At the PBEsol+D3(BJ)-ATM level, Chevrel-phase Mo6US8 (biaxially strained by +3% in the (10-10) plane, cell otherwise fixed) shows a total magnetic moment per atom of 0.14 Bohr magnetons per atom.
According to DFT-PBEsol, CeSF (P4/nmm) (+0.75% biaxial strain in the (001) plane) has a total magnetic moment per atom of 0.31 Bohr magnetons per atom.
According to DFT-PBEsol, CoHf2N2 (I4/mmm) (remark: doubtful) has a total magnetic moment per atom of 0.04 Bohr magnetons per atom.
At the WC level, LaCoZn3 (Pm-3m) (at 10 GPa) shows a total magnetic moment per atom of 0.00 Bohr magnetons per atom.
At the DFT (r2SCAN) level, Al3Ni5 (P3m1) (FM spin arrangement) shows a total magnetic moment per atom of 0.24 Bohr magnetons per atom.
According to hybrid DFT (HSE06), Pd12MnHf3 (P4/mmm) (applied [001]–[110] shear of +3%) has a total magnetic moment per atom of 0.30 Bohr magnetons per atom.
At the MS-B86bl level, MnMgSe2 (P4/mmm) (remark: not the ground state) shows a total magnetic moment per atom of 1.25 Bohr magnetons per atom.
At the TASK level, Al2Co3Mn (Cmmm) (under 8 GPa) shows a total magnetic moment per atom of 0.76 Bohr magnetons per atom.
At the SCAN level, CuAg2SiO4 (I-4) shows a total magnetic moment per atom of 0.12 Bohr magnetons per atom.
At the DFT-PBEsol level, Ni3Mg (I4/mmm) (on the lattice of Pd3Mg) shows a total magnetic moment per atom of 0.32 Bohr magnetons per atom.
According to DFT (r2SCAN), Ga3U (Pm-3m) has a total magnetic moment per atom of 0.00 Bohr magnetons per atom.
At the DFT-PBEsol level, Ni3FeSi2 (P-6m2) shows a total magnetic moment per atom of 0.17 Bohr magnetons per atom.